gaseous Pd(allyl)H⁺ (doublet, rearranged, cation of: (allyl)hydridopalladium) was studied in ωB97X-D3(BJ), where its closest Pd-C distance equals 2.186 Å.
Within ωB97X-D3(BJ), gaseous Pd(allyl)(NH2) (name: (allyl)(amido)palladium) is found to have a shortest center-to-ligand Pd-C distance of 2.065 Å, a longest Pd(center)–C(ligand) distance of 2.167 Å, a distance between the palladium and nitrogen atoms of 1.929 Å and a N-Pd-allyl angle of 163 degrees.